First-principles data

We ran DFT-PBE on Si₆C₅Ge [Cm, monoclinic] (pressurized to 4 GPa) and found that its density of states within about 0.4 eV of the Fermi level is 0.088 states/eV per atom.
When intermetallic Co₃V₄Sn₄ [P3m1, trigonal] is calculated with DFT-PBEsol (remark: doubtful), the density of states within about 0.4 eV of the Fermi level is 1.078 states/eV per atom, the spin polarisation near the Fermi level is -19.68 % and the largest spin moment on one atom is 1.179 μB.
We ran LAK on SbB₅N₆ [P6̄m2, hexagonal] and found that its density of states within about 0.4 eV of the Fermi level is 0.148 states/eV per atom.
We ran DFT-PBEsol on Fe3Co2Ni7 [Pmm2] (+3.6% biaxial strain in the (001) plane, other dimensions held) and found that its density of states within about 0.4 eV of the Fermi level is 0.883 states/eV per atom, its spin polarisation near the Fermi level is -57.17 %, its largest spin moment on one atom is 2.911 μB, its energy relative to the unstrained cell is 36.96 meV/atom and its mean in-plane stress, positive in tension is 14.53 GPa.
We ran DFT-PBE on intermetallic CoAuIn₂ [Cmmm, orthorhombic] (+1% equibiaxial strain in (100)) (remark: doubtful: the average over energy may be far from the value at the Fermi level itself, and can even change the other way) and found that its density of states within about 0.4 eV of the Fermi level is 0.664 states/eV per atom and its spin polarisation near the Fermi level is -42.48 %.
When zirconium molybdenum iron silicide (ZrMo₃Fe₃Si₆) [Cmm2, orthorhombic] (pressurized to 5 GPa) is calculated with DFT-PBE (remark: not the ground state), the density of states within about 0.4 eV of the Fermi level is 0.647 states/eV per atom, the spin polarisation near the Fermi level is -11.81 % and the largest spin moment on one atom is 1.927 μB.
We ran WC on zirconium titanium tantalum silicide (ZrTi₂TaSi₈) [C222, orthorhombic] and found that its density of states within about 0.4 eV of the Fermi level is 0.287 states/eV per atom.
When MnFe2Pt2Ni7 [Pmmm] (on the lattice of MnFe2Co2Ni7) is calculated with SCAN, the density of states within about 0.4 eV of the Fermi level is 0.534 states/eV per atom, the spin polarisation near the Fermi level is -33.87 % and the largest spin moment on one atom is 3.702 μB.
When intermetallic Mn₃CoCu₂Al₆ [P2/m, monoclinic] (pressurized to 4.5 GPa) is calculated with DFT-PBE, the density of states within about 0.4 eV of the Fermi level is 0.483 states/eV per atom, the spin polarisation near the Fermi level is -20.62 % and the largest spin moment on one atom is 2.136 μB.
When WVS₂Se₂ [P3m1, trigonal] is calculated with optB88-vdW, the density of states within about 0.4 eV of the Fermi level is 0.302 states/eV per atom, the spin polarisation near the Fermi level is -22.72 % and the largest spin moment on one atom is 0.866 μB.
We ran revPBE on Ti2CrMoAl12 [P4/mmm] and found that its density of states within about 0.4 eV of the Fermi level is 0.382 states/eV per atom, its spin polarisation near the Fermi level is -3.00 % and its largest spin moment on one atom is 1.973 μB.
When cubic PbVO3 [Pm-3m] (spins alternating (110) planes) is calculated with DFT-r2SCAN, the density of states within about 0.4 eV of the Fermi level is 0.401 states/eV per atom and the largest spin moment on one atom is 0.652 μB.
When thorium antimonide (Th₅Sb₃) [P6₃/mcm, hexagonal] is calculated with DFT-PBEsol, the density of states within about 0.4 eV of the Fermi level is 1.113 states/eV per atom.
We ran DFT (LDA) on silver copper oxide (Ag₂CuO₃) [C2/c, monoclinic] (+4.5% strain along [100], no Poisson relaxation) and found that its density of states within about 0.4 eV of the Fermi level is 0.524 states/eV per atom.
We ran GFN1-xTB (tight binding) on Si₂CGe [Cm, monoclinic] (-2.4% equibiaxial strain in (010)) and found that its density of states within about 0.4 eV of the Fermi level is 0.123 states/eV per atom.
When intermetallic CoFePtNi₉ [P4mm, tetragonal] is calculated with DFT-PBEsol, the density of states within about 0.4 eV of the Fermi level is 1.258 states/eV per atom, the spin polarisation near the Fermi level is -62.05 % and the largest spin moment on one atom is 2.822 μB.
We ran optB88-vdW on InB₅N₆ [P6̄m2, hexagonal] (remark: doubtful) and found that its density of states within about 0.4 eV of the Fermi level is 0.069 states/eV per atom.
We ran DFT-PBEsol on ordered Hf₀.₅Zr₀.₅N [P6̄m2, hexagonal] (+1.5% equibiaxial strain in (0001)) and found that its density of states within about 0.4 eV of the Fermi level is 0.249 states/eV per atom.
We ran rev-vdW-DF2 on ScB₇N₈ [Imm2, orthorhombic] and found that its density of states within about 0.4 eV of the Fermi level is 0.110 states/eV per atom.
When Ta10Ge3Si3 [Fmm2] is calculated with DFT-PBE, the density of states within about 0.4 eV of the Fermi level is 0.382 states/eV per atom.
When As [P6₃/mmc, hexagonal] is calculated with DFT (LDA) (remark: doubtful), the density of states within about 0.4 eV of the Fermi level is 0.390 states/eV per atom.
We ran PBE+D3(BJ) on niobium tungsten molybdenum selenide (NbWMo₂Se₈) [Pmm2, orthorhombic] (remark: doubtful) and found that its density of states within about 0.4 eV of the Fermi level is 0.282 states/eV per atom.
We ran DFT-r2SCAN on TaNSe [P2₁/c, monoclinic] ([010] axis strained uniaxially by +0.8%) and found that its density of states within about 0.4 eV of the Fermi level is 0.108 states/eV per atom.
When PtNi₂GeSi₂ [Pm, monoclinic] (fixed CoNi₂GeSi₂ cell) is calculated with AM05, the density of states within about 0.4 eV of the Fermi level is 0.257 states/eV per atom.
We ran DFT-PBEsol on intermetallic In₅GaBi₆ [P4̄m2, tetragonal] (+1.5% equibiaxial strain in (100)) (remark: doubtful) and found that its density of states within about 0.4 eV of the Fermi level is 0.271 states/eV per atom and its energy relative to the unstrained cell is 1.974 meV/atom.
We ran DFT-PBE on molybdenum titanium vanadium oxide (MoTiV₂O₈) [Cm, monoclinic] and found that its density of states within about 0.4 eV of the Fermi level is 0.441 states/eV per atom, its spin polarisation near the Fermi level is 62.39 % and its largest spin moment on one atom is 1.281 μB.
We ran DFT-PBEsol on thorium titanium boride (ThTiB₄) [Cmmm, orthorhombic] (fixed ThVB₄ cell) and found that its density of states within about 0.4 eV of the Fermi level is 0.330 states/eV per atom.
When parkerite-type Pd₃Bi₂Se₂ is calculated with DFT-PBEsol, the density of states within about 0.4 eV of the Fermi level is 0.338 states/eV per atom.
When tantalum titanium tin selenide (TaTi₂SnSe₈) [P2/m, monoclinic] (+2.25% shear, axes [100] and [010]) is calculated with DFT (LDA), the density of states within about 0.4 eV of the Fermi level is 0.386 states/eV per atom.
We ran revPBE on chromium nitride (CrN) [I4/mmm, tetragonal] (remark: doubtful) and found that its density of states within about 0.4 eV of the Fermi level is 0.516 states/eV per atom.
We ran WC on HfNb₅C₃N₃ [Cm, monoclinic] and found that its density of states within about 0.4 eV of the Fermi level is 0.357 states/eV per atom.
We ran DFT-PBE on Pb2Ge5Si5 [P3m1] (+1.6% biaxial strain in the (0001) plane) and found that its density of states within about 0.4 eV of the Fermi level is 0.099 states/eV per atom.